First-principles data

Task: estimate the LAK on r2SCAN geometries result for an In atom (bonded to 5 O at 2.07 to 2.20 Å) in low-density a-InGaZnO₄ (ρ = 5.24 g/cm³) (defect-free, quenched sample 7) (remark: such values missed their lab check, which had only other elements; a learned potential made the glass).
Answer: ¹¹⁵In quadrupolar coupling constant C_Q -85 MHz